Computed values

Calculations on interstitial O at the metastable form of the Σ5 (310)[001] symmetric tilt grain boundary in θ-CuAl2 (one solute atom per 0.91 nm²) with r2SCAN meta-GGA (remark: not checked against measurements; a lower structure may exist; the fracture surfaces are metastable) yield a Rice-Wang change in work of separation per solute atom, solute at its most stable site on either fracture surface (negative if embrittling) of -0.15 eV, a Δ(2γ_int), solute at its most stable site on either fracture surface of -0.03 J/m^2 and a solute segregation energy to the free surface of CuAl2, interstitial bulk reference, most favourable site on either fracture surface (negative favours segregation) of -0.50 eV.

Calculations on Cr_Zn in ZnSe (net spin 3 μB at charge +1 and 4 μB at charge 0) with DD-r2SCAN (remark: such values missed their lab check) yield a vertical photoluminescence energy for electron capture at charge +1 of 1.81 eV, an E_opt (vertical), electron photoionization to the conduction band from charge 0 of 2.50 eV, an E_em^vert (h⁺ capture, initial q = 0) of 0.31 eV and a vertical photoionisation energy for hole release from charge state +1 of 1.00 eV.

With HSE06 ΔSCF, we obtain for an O atom (bonded to 2 Si at 1.60 to 1.65 Å with an angle of 154°; 2.5 Å from the defect's centre; at the Si/SiO2 interface at the channel's upper face) at interstitial H (charge +1; 0.9 Å into the Si from the Si/SiO2 interface at the channel's upper face) in a stack of Si(001)/SiO2/HfO2 stack (remark: atoms' shifts narrowly missed their lab check; one small model of the interface) an O 1s binding energy shift with respect to the same atom without the defect of 0.93 eV.

With HSE06-D3(BJ)//r2SCAN+rVV10, we obtain for the etch step (*Si)2(*SiI)SiI + MeOH(g) → (*Si)2(*SiI)Si(OCH3) + HI(g) (MeOH replacing I) on (2×1) Si(100) with one iodine atom chemisorbed on each atom of the surface dimers (1.18 nm² cell) (remark: r2SCAN+rVV10 missed its lab check on barriers; includes the strain of a crowded layer) a forward barrier from the adsorbed state of 1.71 eV, a transition-state energy relative to the separated reactants of 1.46 eV and an overall energy barrier (largest increase from any state to a subsequent one, including desorption) of 1.71 eV.